DFT results

At the RPBE + transition-state theory with a kT/h prefactor level, a threefold-coordinated Si atom (O_3≡Si•) near the interface of SiO2 on Si(001) (model 3) (3.6 Å into the amorphous SiO2 from interface 2, total charge 0, reaction: Si-H + HF → Si-F + H2) (remark: one path at one site in one model; more than one step, with one saddle converged; not checked against measurements) shows a base-10 logarithm of the zero-point-corrected forward rate in s⁻¹ at 125 °C of -5.1, a base-10 logarithm of the zero-point-corrected forward rate in s⁻¹ at 400 °C of 2.5, a log10 of the ZPE-corrected reverse rate constant in s⁻¹ at 125 °C of -18.2 and a log10 of the ZPE-corrected reverse rate constant in s⁻¹ at 400 °C of -5.2.